Calculated properties

According to DFT-HSE06, As3B4P (I-42m) has a calculated Eg of 1.82 eV.
According to DFT-HSE06, BiC6N12Y3 (R3) has a calculated Eg of 4.34 eV.
According to DFT-HSE06, AgAu2Al3O6 (C2/m) has a calculated Eg of 1.87 eV.
At the DFT-r2SCAN level, BPd9Zn3 (P21/c) shows a calculated Eg of 0.00 eV.